Simulation summary

r2SCAN+rVV10 gives tetragonal gadolinium copper antimonide (GdCuSb2) (space group #129) a bulk modulus K of 77 GPa.
r2SCAN+rVV10, without spin-orbit coupling, over all directions predicts that monoclinic magnesium zinc sulfide (Mg2ZnS3) (space group #9) has a CBM effective mass of 0.26 m_0.
the study of doping limits (r2SCAN+rVV10, against HSE06's band edges) predicts that monoclinic AlBi2ClS4 (space group #12) has a p-type Fermi-level pinning energy above the valence-band maximum of 0.55 eV.
r2SCAN, against HSE06's band edges predicts that O vacancy in Sm3SbO3 (space group C2/m) (remark: 4f levels left out) has a trap depth of the deepest defect level, relative to the nearest band edge of 0.45 eV.
derived from HSE06, and from the study of doping limits (r2SCAN, against HSE06's band edges) predicts that SrAg6O4 (space group Pnna) has a width of the Fermi-level window between the doping limits of 1.64 eV.
DD-r2SCANH with spin-orbit coupling gives GeSiO4 (space group I-4) an Eg^dir − Eg (DD-r2SCANH) of 0.11 eV.
r²SCAN gives a (101) slab of triclinic barium lanthanum scandium oxide (BaLa17Sc6O36) (space group #1) a surface energy γ of 0.97 J/m².
r²SCAN gives a (10-17) slab of rhombohedral Ta-W compound Ta2W5 (space group #166) a surface energy γ of 3.35 J/m².